DFT results

MACE-MPA-0 (machine-learned potential) run on Ni4Rh5Cu (P4/mmm) finished: wavenumber of the lowest-lying optical phonon at the Brillouin zone centre (negative if imaginary) = 59.06 1/cm